[rev-vdW-DF2] decomposition step of surface-bound cyclic C(CHCH3)CHCHCHCHCH to cyclic C(CHCH2)CHCHCHCHCH plus adsorbed H on Ru(10-11): C-H distance in the transition state (breaking bond) = 1.44 Å, magnitude of the transition state's imaginary frequency (rigid slab) = 767 cm-1, net Bader charge on the adsorbate in the transition state = -0.65 e, zero-point correction to the forward barrier = -0.16 eV
[rev-vdW-DF2] elementary step CH2CH* → C2H2* + H* on Si-terminated MoSi2(10-11) (hexagonal phase) (remark: the saddle has no imaginary mode on a rigid slab; the barrier may be too low, as DFT didn't follow the whole path): C-H distance in the transition state (breaking bond) = 1.84 Å, net Bader charge on the adsorbate in the transition state = -1.99 e, zero-point correction to the forward barrier = -0.19 eV
[rev-vdW-DF2] conversion of adsorbed CH2C(CH)N and adsorbed oxygen into adsorbed CHC(CH)N and adsorbed OH on Mo(111): C-H distance in the transition state (breaking bond) = 1.40 Å, H-O distance in the transition state (forming bond) = 1.30 Å, magnitude of the transition state's imaginary frequency (rigid slab) = 1583 cm-1, net Bader charge on the adsorbate in the transition state = -2.74 e, zero-point correction to the forward barrier = -0.15 eV
[rev-vdW-DF2] the reaction Sc(Cp)* → Sc(cyclo[CCHCHCHCH])* + H* on Al/Sc-terminated Al3Sc(111): C-H distance in the transition state (breaking bond) = 1.72 Å, magnitude of the transition state's imaginary frequency (rigid slab) = 1004 cm-1, net Bader charge on the adsorbate in the transition state = -0.07 e, zero-point correction to the forward barrier = -0.20 eV